Computed values

compound & symmetry & system & functional & electron affinity (EA) [eV] \\
\hline
SrHSBr(112̄0) slab & P6₃mc & 9.3-Å-thick slab & HSE06 hybrid DFT & 2.03 \\
RbMgCrBr₆(112̄0) slab & P312 & 10.0-Å-thick slab & r2SCAN meta-GGA & 5.50 \\
calcium zirconate (CaZrO₃) & R3c & (112̄0)-oriented surface, 5.6-Å-thick slab & r2SCAN meta-GGA & 1.86 \\
Ti₂IrO₅(001) slab & C2/m & 9.7-Å-thick slab & HSE06 hybrid DFT & 2.81 \\